Simulation summary

Compound, Space group, System, Functional, Remark, Result
metal-ferroelectric-metal stack of (111)-oriented Pca2_1 Hf0.5Zr0.5O2 and Pt(111) electrodes at zero bias, -, "6 cation planes thick, ordered alloy, fcc Pt strained to fit the film, abrupt single-domain model, polarization counted from cubic fluorite, with Y in place of all the outermost cations and 1/2 O removed for each outermost cation at its top interface, at the top electrode", PBEsol on r2SCAN+rVV10 geometries, the same calculation in r2SCAN+rVV10 missed its lab check; an electrode reconstructed; includes any change in the interface's bonding, change in electron Schottky barrier height on polarization reversal (P away from minus toward the electrode) 0.62 eV
Ge4S3Se, "P-1, No. 2", "Be_{Ge} defect, ordered alloy, site 2i, nearest neighbors S ×3, mean distance 2.44 Å, μ set to pure-element values", r2SCAN+rVV10 with HSE06 band edges, a lower state may be missing; not checked against measurements, midgap formation energy -0.93 eV; most stable charge state with the Fermi level at midgap 0.00 e
α-AlF3(01-12) at its fivefold site, -, "ligand transfer F* + AlH(CH3)2 → H* + AlF(CH3)2, which hands H to a top Al atom (originally bonded to 5 F), 1.92 nm² cell", r2SCAN+rVV10, the saddle may be that of another motion, "H-Al separation at the saddle point (bond formed in the reaction) 3.30 Å; Al-F separation at the saddle point (bond formed in the reaction) 3.51 Å; r(Al-H) at the TS, bond broken 1.72 Å; r‡(F-Al), shorter of two cleaved bonds 1.65 Å; F-Al interatomic distance at the saddle point, longer of two bonds the reaction breaks 3.06 Å; lower bound on the magnitude of the transition-state imaginary frequency 72 cm^-1"
H-terminated AlN(0001) apart from the reaction site, -, "reaction GaCl3(g) + NH2* → NH(GaCl2)* + HCl(g) (exchange with a surface group; the two bonds swap partners) at a surface Al atom, H coverage of 3/4 monolayer, adjacent Al-H group, surface supercell of 1.00 nm²", rev-vdW-DF2//r2SCAN+rVV10, not checked against measurements; the surface rearranged as it relaxed, energy of reaction between isolated reactants and isolated products -0.50 eV
amorphous indium gallium zinc oxide with an atomic ratio of In:Ga:Zn = 3:2:1, -, "O atom (bonded to 3 In and 1 Zn; 3.35 Å from the defect) at an O vacancy (charge 0; the missing O was bonded to 1 In and 2 Ga; nearest metals Ga at 1.5 Å, In at 1.9 Å, Ga at 2.2 Å, Ga at 3.4 Å and Ga at 3.5 Å)", r²SCAN, such values missed their lab check; a learned potential made the glass, ¹⁷O C_Q -2.20 MHz; electric field gradient asymmetry parameter 0.31
heavily C-doped InN (P6₃mc) at a doping level of 4.5×10²⁰ cm⁻³ (1.39% of In replaced), -, "periodic neutral dopants, r2SCAN lattice of the undoped material, dopant site symmetry m, SOC not included", LAK on r2SCAN geometries, not checked against measurements, penetration of the Fermi level into the conduction band 1.187 eV
a-GeSe, -, "reaction Ge-Se + H2O → Ge-OH + H-Se of one molecule with one Ge-Se bond, at a typical bond of length 2.37 Å, where the Ge under attack has 2 Se and 2 Ge neighbors and the departing Se has 2 Ge, at 107° to the bond", PBE0-D3(BJ) on r2SCAN+rVV10 geometries, a learned potential made the glass, "calculated gamma-point energy gap of the simulation cell before exposure to the molecule 1.92 eV; calculated band gap Eg of the simulation cell (Γ point, pre-reactive complex) 1.82 eV; calculated Γ-point band gap of the product supercell 1.88 eV"
amorphous InGaZnO4 generated with a cooling rate of 3 K/ps, -, "In atom (bonded to 5 O; 2.19 Å from the defect) at an O vacancy (charge +2; the missing O was bonded to 2 In and 2 Zn; nearest metals Zn at 2.1 Å, In at 2.2 Å, In at 2.3 Å, Zn at 2.5 Å and Ga at 2.7 Å)", r²SCAN, "not checked against measurements; a learned potential made the glass; includes a lasting rearrangement of the glass; without the cell's charged background, about 0.2 eV higher per unit of positive charge; with the core hole its sign may differ", "ΔEB(In 1s, initial state) with respect to the pristine-film In average -0.07 eV; initial-state chemical shift of the In 1s XPS binding energy from the same atom's defect-free value -0.04 eV"
the reaction AlH3(N(CH3)3)* → AlH2(N(CH3)3)* + H* on Ir(111) precovered with 2.5 Me-amd per nm², -, "1.61 nm² cell, Me-amd: N,N'-dimethylacetamidinate", r2SCAN+rVV10//rev-vdW-DF2, the same calculation in rev-vdW-DF2 missed its lab check on clean surfaces' barriers; the clean surface's cell may differ in width, ΔETS relative to the clean surface (gas-phase reference for both) 1.23 eV
wurtzite GaN (0001) film sandwiched between short-circuited MoO2-terminated SrMoO3(001) electrodes, -, "8 cation planes thick, cubic perovskite SrMoO3 strained to fit the film, abrupt single-domain model, planes counted from the interface that the polarization points away from", r2SCAN+rVV10, not checked against measurements, electronic density of states D(EF) in cation layer 1 0.030 per eV per cation; electronic density of states D(EF) in cation layer 2 0.0022 per eV per cation; electronic density of states D(EF) in cation layer 3 0.00035 per eV per cation; electronic density of states D(EF) in cation layer 4 0.00011 per eV per cation; electronic density of states D(EF) in cation layer 5 0.00023 per eV per cation; electronic density of states D(EF) in cation layer 6 0.00093 per eV per cation
a-InGaO (In:Ga = 2:1), -, "O atom (bonded to 2 In and 2 Ga; 2.72 Å from the defect) at an O vacancy (charge 0; the missing O was bonded to 2 In and 2 Ga; nearest metals Ga at 1.6 Å, In at 2.1 Å, Ga at 2.2 Å, In at 2.4 Å and Ga at 3.4 Å)", r²SCAN, such values missed their lab check; a learned potential made the glass; the structure isn't a minimum in HSE06, ¹⁷O C_Q 4.57 MHz; electric field gradient asymmetry parameter 0.84
surface reaction MoOCl4_ads → MoOCl3_ads + Cl_ads on Mo(110) with 8.0 × 10¹⁴ cm⁻² of preadsorbed Cl, -, slab cell with a surface area of 1.12 nm², harmonic transition-state theory on RPBE//rev-vdW-DF2, "the layer rearranges into a higher form than its reference, and a lower one may exist; only an estimate, as no saddle converged", "log10(k_rev/s⁻¹) at 300 °C, per site at unit coverages 13.1"
rutile germania, "P42/mnm, No. 136", "Zn_{Ge} defect, charge -1, spin 1/2, about D2h symmetry, nucleus: Ge with 6 O at 1.87 to 1.91 Å, 5.74 Å from the atom with the most spin, mean of 2 alike", r2SCAN on HSE06 geometries, the isotropic part lacks core polarization, isotropic hyperfine coupling A_iso of the ⁷³Ge nucleus 0.77 MHz; anisotropic ⁷³Ge hyperfine coupling constant b (A∥ = a + 2b) -0.01 MHz
"tetragonal ZrO2:Ge,Sn (P42/nmc, 6.25% Ge and 6.25% Sn relative to all cations)", -, "unstressed, disorder represented by a single Zr28Ge2Sn2O64 quasirandom cell", HSE06, "not checked against measurements; the tetragonal cell is distorted, and is tetragonal only on average", minimum pseudocubic lattice parameter 5.068 Å; intermediate pseudocubic lattice constant 5.075 Å; longest pseudocubic lattice parameter 5.270 Å
hafnon (hafnium silicate), -, "Si_{Hf}-Si_{Hf} complex, charge +1, spin 1/2, about C1 symmetry, nucleus: O with 1 Si at 1.70 Å and 1 Hf at 2.35 Å, with the most spin", DD-PBE0 on HSE06 geometries, -, ¹⁷O Fermi contact term -42.2 MHz; A_dip(¹⁷O) (A∥ = A_iso + 2A_dip) -132 MHz; oxygen-17 quadrupole coupling constant (QCC) -15.0 MHz; spin-up minus spin-down electron count in the atom's Voronoi cell 0.896 electrons
Al(CH3)2* + RuCl4* → Al(CH3)2Cl* + RuCl3* on RuAl(110) (Al/Ru termination), -, -, r2SCAN+rVV10//rev-vdW-DF2, this method puts whole depositions too far uphill; the slab's lower magnetic state isn't used, reaction energy with each species adsorbed separately 0.40 eV
bare ruthenium (0001) substrate, -, "band of the rock of CH2 bonded to three Ru (mixed with the wag of CH2 bonded to three Ru; one mode per cell) at the reacting site after the step Me* → CH2* + H* (earlier: Me is adsorbed alone), 1.0 nm² per periodic cell", r2SCAN+rVV10, the product may have lower forms, participation of the named motion in the band 64 %
gaseous AsMe2(OiPr), -, name: isopropoxydimethylarsine, G0W0@ωB97X-D3(BJ)//ωB97X-D3(BJ), -, "ionization energy of occupied level 1, counted from the highest, degenerate levels grouped 8.9 eV; ionization energy of occupied level 2, counted from the highest, degenerate levels grouped 9.8 eV; ionization energy of occupied level 3, counted from the highest, degenerate levels grouped 11.1 eV; ionization energy of occupied level 4, counted from the highest, degenerate levels grouped 11.6 eV; ionization energy of occupied level 5, counted from the highest, degenerate levels grouped 12.8 eV; ionization energy of occupied level 6, counted from the highest, degenerate levels grouped 13.0 eV"
gaseous InCl(hmds), -, name: (bis(trimethylsilyl)amido)chloroindium, ωB97M-V//ωB97X-D3(BJ), not checked against measurements, EA (adiabatic) 2.97 eV
diamond cubic Si, Fd-3m, "Pt on Si's site next to S on Si's site, charge -2, C1 symmetry", HSE06 at r2SCAN's lattice, -, "S–Si separation averaged over 2 neighbours of the defect's sulfur atom (64-site supercell, single-k-point sampling) 2.111 Å"
(0001)-oriented wurtzite Al0.86B0.14N between shorted (111)-oriented iridium electrodes, -, "thickness 8 cation layers, zigzag-chain ordering of the minority cation, fcc-Ir strained to the film's in-plane lattice, single domain, abrupt interfaces, P pointing from the first layer to the last", r2SCAN+rVV10, not checked against measurements, electronic density of states D(EF) in cation layer 1 0.011 per eV per cation; electronic density of states D(EF) in cation layer 2 0.0014 per eV per cation; electronic density of states D(EF) in cation layer 3 0.00015 per eV per cation; electronic density of states D(EF) in cation layer 4 2.2e-05 per eV per cation; electronic density of states D(EF) in cation layer 5 5e-05 per eV per cation; electronic density of states D(EF) in cation layer 6 0.00043 per eV per cation
S(O)2(OH)(OOH) + SiH(SiH3)2(OSiH3) → H2SO4 + Si(OH)(SiH3)2(OSiH3) (in water), -, "1 molar in pure water, molecules treated as undissociated, explicit solvent omitted", ωB97M-V/C-PCM//B3LYP-D4, checked against only a few measurements, ΔG at 25 °C -449.9 kJ/mol
monoclinic HfO2, P21/c, "Sr on Hf's site next to interstitial Li, net spin 1 μB at charge 0 and 0 μB at charge -1, in a metastable form at charge -1", DD-r2SCAN + one-dimensional multiphonon theory with HSE06 coupling, "one charge is never the lowest (negative U); the host also self-traps holes; from an extrapolated curve; near or past the s-wave limit, so it only shows fast capture; such values missed their lab check badly, and real capture can be far faster", "direct NMP hole capture cross section, 300 K, charge state -1 6.7e-14 cm²"
an O vacancy with added F near the interface of amorphous La2O3 on amorphous SiO2, -, 6.1 Å into the amorphous La2O3 from interface 1, r²SCAN, one site in one model; a nearby site is lower; a lower state of another sort isn't counted; a lower structure may be missing; includes a wider rearrangement of the stack; not checked against measurements, "passivation reaction energy referenced to F2 molecules, with the Fermi level at mid-gap of amorphous La2O3 (negative = exothermic) -5.61 eV; defect passivation energy using HF precursor, 1/2 H2 released, mid-gap Fermi level of amorphous La2O3 (negative = energy released) -2.80 eV"
a-InGaO (In:Ga = 1:2), -, "O atom (bonded to 1 In and 2 Ga; 2.86 Å from the defect) at interstitial H (charge -1; as H on metal; nearest metals Ga at 1.6 Å, Ga at 2.2 Å, Ga at 2.6 Å, In at 2.8 Å and Ga at 3.1 Å)", r²SCAN, "not checked against measurements; a learned potential made the glass; usually not the lowest form at this charge; without the cell's charged background, about 0.2 eV higher per unit of positive charge; with the core hole its sign may differ", "ΔEB(O 1s, initial state) with respect to the pristine-film O average -0.09 eV; initial-state chemical shift of the O 1s XPS binding energy from the same atom's defect-free value -0.11 eV"
gas-phase dissociative electron attachment e⁻ + Zr(NHMe)(NMe2)3 → Zr(NMe2)3 + NHMe⁻, -, -, r2SCAN-D4//ωB97X-D3(BJ), not checked against measurements, thermochemical threshold at 0 K 3.47 eV
tetragonal SrTiO3, I4/mcm, "Na on Sr's site next to interstitial H, charge 0, C1 but nearly Cs symmetry, local vibrational mode: the only one, mainly a stretch of O-H", r²SCAN, the perfect host has unstable modes in r2SCAN, kinetic energy distribution (KED) fraction for the H atom in the defect 0.94; normalized kinetic energy distribution (KED) weight in the mode for a neighboring O atom 0.96 Å away from the defect's H 0.06; angle between the c axis and the displacement of the defect H atom 74 °
Si3N4 on the polar faces of GaN, -, Si atom (bonded to 4 N at 1.68 to 1.96 Å; 2.4 Å from the defect's centre; 4.9 Å into the amorphous Si3N4 from the interface at the Ga face (0001) of GaN) at an N vacancy (charge +3; 3.7 Å into the amorphous Si3N4 from the interface at the Ga face (0001) of GaN) in a stack, HSE06, one small model of the interface; includes a wider rearrangement of the stack; a bond of the stack has broken; a lower structure may be missing, IAO atomic charge of silicon in the electronic ground state 1.51 e
zinc-blende GaP, F-43m, "Mo on Ga's site, in its lowest form at each charge", HSE06, not checked against measurements, "ΔE^f (q = 0, hydrostatic, ΔV/V0 = -1.5%) 17 meV; ΔE^f (q = 0, hydrostatic, ΔV/V0 = +1.5%) -16 meV; ΔEf at -2% biaxial strain in the (001) plane, lowest-energy defect orientation, q = 0 -18 meV; ΔEf at +2% biaxial strain in the (001) plane, lowest-energy defect orientation, q = 0 -53 meV; E_form(ε = -1%) − E_form(ε = 0), uniaxial σ ∥ [110], q = 0, lowest-energy orientation -4 meV; E_form(ε = +1%) − E_form(ε = 0), uniaxial σ ∥ [110], q = 0, lowest-energy orientation -12 meV"
"hydroxylated anatase TiO2(001), with 4.7 terminal OH per nm²", -, "reaction O-Ti(NMe2)3* + O3 → O-Ti(NMe2)2(NMeCH2-OOOH)* (oxidant's insertion; following O-H* + Ti(NMe2)4 → O-Ti(NMe2)3* + HNMe2; the grafted Ti is bonded to one O of the surface), 1.28 nm² cell", HSE06-D3(BJ)//r2SCAN+rVV10, not checked against measurements; the starting surface has a lower form, reaction energy relative to the separated reactants -2.44 eV
α-quartz SiO2(10-10) with 7.6 vicinal silanols per nm², -, "etch step (*O)3SiF + HF(g) → (*O)2SiF2 + *OH (HF breaking the Si-O back bond), 1.31 nm² cell", HSE06-D3(BJ)//r2SCAN+rVV10 with a CCSD(T) cluster correction, not checked against measurements, energy change on adsorption of the intact reactant (negative if bound) -0.64 eV; reaction energy from separated reactants to product -0.30 eV
clean GaAs(110), -, "surface As atom (bonded to 2 Ga, and to O of the adsorbate; 0.1 Å above the adsorbate-free surface's top heavy atom) beside reacted H2O2 (split into H2O (on Ga) and O (on As and Ga)), coverage 0.74 × 10¹⁴ cm⁻²", HSE06 ΔSCF on r2SCAN+rVV10 geometries, "its lab check passed, but had no case like this; its calibration, in a metal, may not carry over; other products may be lower", binding energy Eb of the arsenic 3d5/2 level with respect to the vacuum level of the surface without adsorbates (calibrated to one measured line) 46.26 eV